Computed values

With DFT (PBEsol), we obtain for AuNiP (P4/nmm) a ρ_calc of 11.37 g/cm³, a mean nearest-neighbor separation of 2.349 Å, a cell parameter a of 3.832 Å, a c of 5.703 Å and an avg. 1NN shell distance (Au site) of 2.430 Å.
Calculations on AgLiZnGeTe4 (I-4) with r2SCAN meta-GGA yield a ρ_calc of 5.287 g/cm³, a mean nearest-neighbor separation of 2.658 Å, a cell parameter a of 6.086 Å, a c of 12.94 Å and a mean distance d_avg of the 4 nearest atoms from the Li site of 2.704 Å.
With r2SCAN+rVV10, we obtain for PdTe2O6F2 (P-3) a ρ_calc of 5.420 g/cm³, a cell parameter a of 5.562 Å and a c of 5.668 Å.
With r2SCAN meta-GGA, we obtain for RbZnCO3F (P-6m2) a ρ_calc of 4.092 g/cm³, a mean nearest-neighbor separation of 1.727 Å, a cell parameter a of 5.015 Å, a c of 4.283 Å and a mean distance d_avg of the 8 nearest atoms from the Zn site of 2.420 Å.
Calculations on IrRuZnGa (F-43m) with DFT (PBEsol) yield a ρ_calc of 13.26 g/cm³, a mean nearest-neighbor separation of 2.592 Å, a cell parameter a of 5.987 Å and a mean distance d_avg of the 8 nearest atoms from the Ru site of 2.592 Å.
Calculations on V6PdPt (Pm-3) with r2SCAN meta-GGA yield a ρ_calc of 9.192 g/cm³, a mean nearest-neighbor separation of 2.460 Å, a cell parameter a of 4.787 Å and a mean distance d_avg of the 12 nearest atoms from the Pt site of 2.675 Å.
Calculations on Ta2Pt (I4/mcm) with r2SCAN meta-GGA yield a ρ_calc of 17.51 g/cm³, a mean nearest-neighbor separation of 2.690 Å, a cell parameter a of 6.396 Å, a c of 5.164 Å and a mean distance d_avg of the 10 nearest atoms from the Pt site of 2.712 Å.
Calculations on praseodymium gallate (Pm-3m) with DFT (PBEsol) yield a ρ_calc of 7.624 g/cm³, a mean nearest-neighbor separation of 2.075 Å, a cell parameter a of 3.833 Å and a mean distance d_avg of the 12 nearest atoms from the Pr site of 2.711 Å. In experiments on PrGaO3 (perovskite, Pnma), the density is 7.399 g/cm³ (from unit-cell volume).
Calculations on Pb4Sn3Te7 (R3m) with r2SCAN meta-GGA yield a ρ_calc of 7.290 g/cm³, a mean nearest-neighbor separation of 3.219 Å, a cell parameter a of 4.571 Å, a c of 78.49 Å and a mean distance d_avg of the 6 nearest atoms from the Te site of 3.234 Å.
With r2SCAN meta-GGA, we obtain for Lu2CoCuO6 (R-3) a ρ_calc of 9.123 g/cm³, a mean nearest-neighbor separation of 1.956 Å, a cell parameter a of 5.376 Å, a c of 12.40 Å and a mean distance d_avg of the 9 nearest atoms from the Lu site of 2.483 Å.
Calculations on HfTaS3Se (Cm) with r2SCAN+D3(BJ) yield a ρ_calc of 6.919 g/cm³, a mean nearest-neighbor separation of 2.502 Å, a cell parameter a of 13.42 Å, a lattice parameter b of 3.501 Å, a c of 6.099 Å and an angle β between the conventional lattice vectors a and c of 116.4 degrees.
With r2SCAN meta-GGA, we obtain for Rb2Ag2HfTe4 (C2/m) a ρ_calc of 6.175 g/cm³, a mean nearest-neighbor separation of 3.026 Å, a cell parameter a of 16.44 Å, a lattice parameter b of 4.362 Å, a c of 8.601 Å and an angle β between the conventional lattice vectors a and c of 110.3 degrees.
With DFT (PBEsol), we obtain for Fe5CoNi6 (Cmmm) a ρ_calc of 8.911 g/cm³, a mean nearest-neighbor separation of 2.453 Å, a cell parameter a of 3.480 Å, a lattice parameter b of 10.46 Å, a c of 7.069 Å and a mean distance d_avg of the 12 nearest atoms from the Co site of 2.462 Å.
With HSE06 hybrid DFT, we obtain for LiS (I4/mmm) a ρ_calc of 1.565 g/cm³, a mean nearest-neighbor separation of 2.270 Å, a cell parameter a of 4.435 Å, a c of 8.416 Å and an avg. 1NN shell distance (S site) of 2.079 Å.
With r2SCAN meta-GGA, we obtain for Ta3MoC4 (R-3m) a ρ_calc of 13.05 g/cm³, a mean nearest-neighbor separation of 2.216 Å, a cell parameter a of 3.143 Å, a c of 30.64 Å and a mean distance d_avg of the 6 nearest atoms from the Ta site of 2.222 Å.
With r2SCAN meta-GGA, we obtain for CePt4In (F-43m) (+2% biaxial strain in the (001) plane) a ρ_calc of 15.27 g/cm³, a mean nearest-neighbor separation of 2.822 Å, a shortest Ce–neighbor distance in the first coordination shell of 3.119 Å, a distance from Ce to its farthest first-shell neighbor of 3.320 Å and a relative change in the (001) interplanar spacing of -2.262 %.
Calculations on TiBiO3 (R-3c) with r2SCAN meta-GGA yield a ρ_calc of 8.367 g/cm³, a mean nearest-neighbor separation of 2.097 Å, a cell parameter a of 5.737 Å, a c of 12.74 Å and a mean distance d_avg of the 6 nearest atoms from the Bi site of 2.563 Å.
With r2SCAN meta-GGA, we obtain for Ga5NAs3Bi (R3m) a ρ_calc of 6.001 g/cm³, a mean nearest-neighbor separation of 2.335 Å, a cell parameter a of 3.948 Å, a c of 48.98 Å and a mean distance d_avg of the 4 nearest atoms from the Bi site of 2.654 Å.
Calculations on Au3Cu4Si (P4/mmm) (at 9 GPa) with r2SCAN meta-GGA yield a ρ_calc of 13.56 g/cm³ and a mean nearest-neighbor separation of 2.586 Å.
With r2SCAN meta-GGA, we obtain for Al6NP4As (P3m1) a ρ_calc of 2.721 g/cm³, a mean nearest-neighbor separation of 2.253 Å, a cell parameter a of 3.776 Å, a c of 18.52 Å and an avg. 1NN shell distance (Al site) of 2.313 Å.
With HSE06 hybrid DFT, we obtain for Li2CdGeS3Se (Cm) a ρ_calc of 3.531 g/cm³, a mean nearest-neighbor separation of 2.330 Å, a cell parameter a of 7.965 Å, a lattice parameter b of 7.885 Å, a c of 6.843 Å and an angle β between the conventional lattice vectors a and c of 125.0 degrees.
With r2SCAN+rVV10, we obtain for GaBN2 (P-6m2) a ρ_calc of 3.688 g/cm³, a mean nearest-neighbor separation of 1.690 Å, a cell parameter a of 2.904 Å, a c of 20.07 Å and a mean distance d_avg of the 3 nearest atoms from the Ga site of 1.702 Å.
With DFT (PBEsol), we obtain for Nd2MnIr4As3 (P-4m2) a ρ_calc of 12.72 g/cm³, a mean nearest-neighbor separation of 2.580 Å, a cell parameter a of 4.136 Å, a c of 10.21 Å and a mean distance d_avg of the 16 nearest atoms from the Nd site of 3.223 Å.
Calculations on aluminum antimonide (Cmcm) with DFT (PBEsol) yield a ρ_calc of 5.388 g/cm³, a mean nearest-neighbor separation of 2.802 Å, a cell parameter a of 5.615 Å, a lattice parameter b of 6.269 Å, a c of 5.209 Å and a closest interatomic contact involving aluminum of 2.802 Å. When AlSb (sphalerite, F-43m) is measured, the density is 4.218 g/cm³.